DFT results

underdense amorphous InGaZnO4 of density 4.75 g/cm³, O atom (bonded to 3 Ga; 2.10 Å from the defect) at an O vacancy (charge +2; the missing O was bonded to 2 In and 1 Ga; nearest metals Ga at 2.0 Å, In at 2.4 Å, Zn at 2.8 Å, Ga at 2.8 Å and In at 2.8 Å) by DFT (r2SCAN) (remark: such values missed their lab check; a learned potential made the glass; includes a lasting rearrangement of the glass) => ¹⁷O C_Q 5.85 MHz, EFG asymmetry parameter η 0.32
OH-terminated α-cristobalite SiO2(101) bearing 4.9 single Si–OH groups per square nanometer, C atom (in C16H41N4Nb; bonded to 2 H, N and C; C-N 1.50 Å, C-C 1.51 Å) of reacted Nb(NtBu)(NEt2)3 (turned into C16H41N4Nb (with H2 from the slab, on O)), adsorption density 0.61 nm⁻² by HSE06 ΔSCF on r²SCAN+rVV10 geometries (remark: its lab check passed, but had no case like this; other products may be lower) => C 1s XPS peak position on a binding-energy scale zeroed at the adsorbate-free surface's vacuum level and calibrated with one measured line 290.91 eV